Computed values

Formula & Space group & Method & Remark & Magnetization M [μB per atom] \\
\hline
SrSi2O2N2 & #36 & r²SCAN+rVV10 & - & 0.00 \\
spinel Sn3N4 & Fd-3m & PBE & - & 0.00 \\
Mg3OsH6 & Cc & r2SCAN & - & 0.00 \\
Na2HgSnS4 & #121 & r2SCAN & - & 0.00 \\
Li2CrHO2 & #164 & r2SCAN & - & 0.00 \\
KMnCrCl6 & #146 & PBE & - & 0.89 \\
RbTi(SO4)2 & #12 & r2SCAN & - & 0.08 \\
Cs2AgH & #166 & r²SCAN+rVV10 & - & 0.00 \\
KOsO3F3 & #146 & r²SCAN+rVV10 & - & 0.00 \\
Cs2LiAgF6 & #164 & r2SCAN & the magnetic order is undecided & 0.20 \\
MgCl2 & #205 & r2SCAN & - & 0.00 \\
Ni5PdSbTe2 & I4mm & r2SCAN & - & 0.00 \\
Ba2NiUO6 & Fm-3m & r2SCAN & the magnetic order is undecided & 0.00 \\
Sc3Se2Br5 & #12 & rev-vdW-DF2 & - & 0.00 \\
Na5AuBi2 & #25 & r²SCAN+rVV10 & - & 0.00 \\
CrO & #131 & r2SCAN & - & 0.00 \\
KScS2 & P63/mmc & r²SCAN+rVV10 & - & 0.00 \\
NbV3O6 & #148 & r²SCAN+U & - & 0.00 \\
AuP & #63 & r2SCAN & - & 0.00 \\
ThRe3C2 & #191 & r2SCAN & - & 0.00 \\
Rb2PdBrF3 & #38 & r2SCAN & - & 0.00 \\
H2SeO4 & #19 & r²SCAN+D4 & - & 0.00 \\
TlCd2AuTe3 & #63 & r²SCAN+rVV10 & - & 0.00 \\
MgMnCo4 & F-43m & r2SCAN & - & 1.79 \\
CaFe2Se4 & C2/c & r2SCAN & - & 0.00 \\
Li5Ga2 & #166 & r2SCAN & - & 0.00 \\
AgZnAs & F-43m & HSE06 & - & 0.00 \\
UIrO6 & #148 & r2SCAN & - & 0.00 \\
InAlTe2 & #140 & HSEsol & - & 0.00 \\
CaTiS2 & #166 & r2SCAN & - & 0.00 \\
RbFe2F6 & #74 & r²SCAN+U & - & 0.00 \\
HfO2 & P42/nmc & PBEsol & - & 0.00 \\